Task: estimate the r2SCAN+rVV10 result for S-covered Mo(110) at a coverage of 14.3 S atoms/nm², starting from the clean surface (0.84 nm² surface cell) (remark: a rebuilt layer, which a real surface needn't reach; from a provisional projection).
Answer: ⟨ICOHP⟩ of S–Mo bonds, added S bound to 4 Mo -2.66 eV and average covalent bond order ICOBI between S and Mo for newly added S bonded to 4 Mo 0.46